DFT results

Compound; Space group; Theory; Result; experiment
OsSbS; #14; DFT-r2SCAN; "density 10.20 g/cm³; average nearest-neighbor distance 2.428 Å; a 6.242 Å; lattice parameter b 6.168 Å; cell length c 6.256 Å; angle β between the conventional lattice vectors a and c 111.5 deg"; density = 10.35 g/cm³ (arsenopyrite type, 298 K, X-ray density)
Ti4N4At3Br; #42; r²SCAN+D3(BJ); "density 6.271 g/cm³; average nearest-neighbor distance 2.280 Å; a 7.017 Å; lattice parameter b 7.878 Å; cell length c 18.34 Å; Ti-site bond length averaged over the 4 nearest neighbours 2.013 Å"; -
omega-phase Zr; -; DFT-r2SCAN; "density 6.547 g/cm³; average nearest-neighbor distance 2.992 Å; a 5.039 Å; cell length c 3.157 Å; d_avg (Zr site to first-shell neighbours) 3.217 Å"; density = 6.59 g/cm³ (ω), a = 5.036, c = 3.109 Å (ω, 298 K, metastable, retained after high pressure)
RhCoAs2; #31; DFT-r2SCAN; "density 8.936 g/cm³; average nearest-neighbor distance 2.373 Å; a 3.536 Å; lattice parameter b 5.490 Å; cell length c 5.966 Å; average distance between Rh and its 10 nearest neighbours 2.641 Å"; -